Simulation summary

crystal, space group, functional, result
CoPd7, #225, r2SCAN, volume scaling exponent of the magnetic moment 0.37; incompressibility K 181 GPa
La3Co7Pt2, #166, r2SCAN, Drude plasma energy ħΩ_p 1.53 eV; rms electron group velocity at EF 2.21 ×10⁵ m/s; ρ0 × λ 49.2 ×10⁻¹⁶ Ω m²; minimum unscreened plasma frequency 0.77 eV; maximum Drude plasma frequency 1.79 eV; resistivity × MFP along the best axis 36.3 ×10⁻¹⁶ Ω m²